DFT results

According to optB88-vdW, Br2 P1 Sb1 Sr4 (space group I-4m2, no. 119) has a bulk modulus of 31 GPa.
According to DFT-HSE06, Ga$_2$AsSb (space group P3m1) has a computed band gap of 0.17 eV. Experimentally, GaAs0.5Sb0.5 (alloy, F-43m) has a band gap of 0.81 eV.
At the DFT-r2SCAN level, Ti5Ru (space group P4/mmm) shows a density of 5.769 g/cm³, a mean distance to the nearest neighbour of 2.744 Å, a lattice constant a of 3.044 Å, a lattice constant c of 10.57 Å and a mean distance from the Ti site to its first shell of neighbours of 2.896 Å.
At the DFT-PBEsol level, MgCaSe$_2$ (space group R3m) shows a static permittivity of 7.1.
According to DFT-PBEsol, MgSc$_2$GeO$_6$ (space group R$\bar{3}$) has a mean electron mass of 1.05 m_e.
According to rSCAN, magnesium selenide (MgSe) (space group F$\bar{4}$3m) (using the MgPo cell parameters) has a computed band gap of 1.86 eV. In the lab, unstrained MgSe (zincblende, F-43m) shows a band gap of 4.0 eV.
At the DFT-HSE06 level, ZnIn$_2$TiO$_6$ (space group R3) shows a computed smallest direct gap of 4.198 eV.
At the PBEsol+SOC level, HfAu (space group P4/mmm) shows a density of states within about 0.2 eV of the Fermi level of 0.984 states/eV per atom and a mean Fermi velocity of 5.453 10⁵ m/s.
At the DFT-PBEsol level, BaCdIn$_3$ (space group I4mm) shows a computed band gap of 0.00 eV.
At the DFT-r2SCAN level, SnB$_2$TiO$_6$ (space group R$\bar{3}$) shows a volume of 11.1 Å³/atom.
At the DFT-HSE06 level, Sc$_2$ZrMg (space group Pmmm) (remark: doubtful: the average over energy may be far from the value at the Fermi level itself, and can even change the other way) shows a density of states within about 0.2 eV of the Fermi level of 1.178 states/eV per atom.
At the DFT-PBEsol level, Cd$_3$ZnO$_4$ (space group P$\bar{4}$3m) shows a lattice constant a of 4.920 Å, a density of 6.506 g/cm³, a mean distance to the nearest neighbour of 2.055 Å and a mean distance from Cd to its 4 nearest neighbours of 2.187 Å.